With r²SCANh, we obtain for strontium lead oxide (Sr6PbO8) [Fm-3m] a calculated smallest direct gap of 2.886 eV.

Calculations on rubidium scandium selenide (RbScSe2) [P-3m1] with DFT (PBEsol) yield a static dielectric constant of 15.5.

Calculations on Ba4Pd3PtTe4 [C2] with DFT (PBEsol) yield a highest zone-centre vibration of the computed cell of 173.4 cm⁻¹ and an energy of mixing from BaPdTe and BaPtTe in the I41md structure of 0.634 meV/atom.

Calculations on MoCo2 [Cmcm] (at 20 GPa) with r2SCAN meta-GGA yield a lattice constant a of 2.542 Å, a lattice constant b of 12.98 Å, a lattice constant c of 4.019 Å, a density of 10.71 g/cm³, a mean distance to the nearest neighbour of 2.471 Å and a shortest distance from Mo to its first shell of neighbours of 2.466 Å.

Calculations on ordered SrZr0.5Ti0.5O3 [C2/m] with rigid-ion Morse (force field) yield a volume of 13.1 Å³ per atom.

With DFT-LDA, we obtain for ScAlN2 [R3m] (at 12 GPa) a volume of 11.3 Å³ per atom.

Calculations on lithium lead sulfide (Li2PbS3) [Imm2] with HSE06 hybrid DFT yield a calculated smallest direct gap of 1.976 eV.

With PET-MAD-S 1.6 (machine-learned potential), we obtain for TiZrSn2Sb2 [P4mm] a formation energy of -0.41 eV per atom.

Calculations on S2Se4Sn3 [P3m1] with HSEsol+SOC yield a calculated smallest direct gap of 1.179 eV.

Calculations on cesium lead gallium chloride (CsPbGaCl6) [P312] with DFT (PBEsol) yield a bulk modulus of 14 GPa.

Calculations on intermetallic La6Cd3In [Pmm2] (using the La6Tl3In cell parameters) with DFT (PBEsol) yield a mean distance to the nearest neighbour of 3.112 Å and a mean distance from the Cd site to its 9 nearest neighbours of 3.326 Å.

With HSE06 hybrid DFT, we obtain for TiNiCuZn [F-43m] a calculated band gap of 0.00 eV.

Calculations on intermetallic Pt3Sn [P63/mmc] (using the Ni3Sn cell parameters) with WC (remark: doubtful) yield a density of states within about 0.2 eV of the Fermi level of 0.404 states/eV per atom.

Calculations on cesium lead oxide (Cs2Pb2O3) [R-3m] with r²SCAN+rVV10 yield an electron effective mass of 0.32 electron masses.

Calculations on intermetallic NbPt [Amm2] with r2SCAN meta-GGA yield a lowest optical phonon at the zone centre (negative if imaginary) of 76.23 cm⁻¹.

Calculations on Al2B4N5P [R3] with r2SCAN meta-GGA (remark: without LO-TO splitting) yield a highest zone-center phonon of 1198 cm⁻¹.

Calculations on manganese diphosphide [P6/mmm] with r2SCAN meta-GGA (remark: not the ground state) yield a formation energy of 0.39 eV per atom.

Calculations on intermetallic ZrPtSn [P-62m] with SevenNet-0 (machine-learned potential) (remark: doubtful: it relaxed to a cell whose proportions differ from the given one's by over 8%) yield a volume of 20.1 Å³ per atom.

Calculations on platinum silicide (Pt3Si2) [P-3m1] with HSE06 hybrid DFT yield a calculated band gap of 0.00 eV.

Calculations on Pb2SSe2Zn [Imm2] with r²SCAN+SOC yield an electron effective mass of 0.34 electron masses.

Calculations on Br2Cs2I4MnSr [I4/mmm] with DFT (PBEsol) yield a calculated band gap of 1.78 eV.

Calculations on CGe3Si2SnTa [Cm] with PET-MAD-S 1.6 (machine-learned potential) (remark: without LO-TO splitting) yield a highest zone-center phonon of 751 cm⁻¹.

Calculations on intermetallic Ta2TiCo9 [P-3m1] (-1.5% isotropic strain within the (0001) plane) with r²SCAN+SOC yield a density of states within about 0.4 eV of the Fermi level of 0.866 states/eV per atom, an energy relative to the unstrained cell of 9.966 meV/atom and a mean in-plane stress, positive in tension of -9.480 GPa.

With rVV10, we obtain for HfPbSe3Te [P3m1] a bulk modulus of 32 GPa.

Calculations on titanium vanadium carbide (TiVC) [P4/nmm] with MACE-MPA-0 (machine-learned potential) yield a shear modulus (Hill average) of 139.8 GPa, a Young's modulus (Hill average) of 350.8 GPa, an elastic constant C11 of 438.9 GPa, an elastic constant C12 of 184.8 GPa, an elastic constant C13 of 130.5 GPa and an elastic constant C33 of 386.5 GPa.

With PET-OMat-S (machine-learned potential), we obtain for Al5N3As2 [R3m] a volume of 14.4 Å³ per atom.

With DFT-LDA, we obtain for ordered NbW0.5Mo0.5 [P4/mmm] a density of states within about 0.2 eV of the Fermi level of 0.572 states/eV per atom and a mean Fermi velocity of 7.686 10⁵ m/s.

Calculations on scandium gallium phosphide (Sc2GaP) [Cmcm] with mBEEF yield a calculated band gap of 0.00 eV.

Calculations on C54 TiSi2 [Fddd] with HISS yield a density of states within about 0.2 eV of the Fermi level of 0.257 states/eV per atom.

With HSE06 hybrid DFT, we obtain for ordered Ba0.5Ca0.5Ge2O5 [P1] a calculated band gap of 4.22 eV.

Calculations on Rb2PdF5 [P4/mmm] with r2SCAN meta-GGA yield a volume of 19.3 Å³ per atom.

Calculations on intermetallic BaMn2Pb2 [Fmmm] with HSE06 hybrid DFT yield a calculated band gap of 0.00 eV.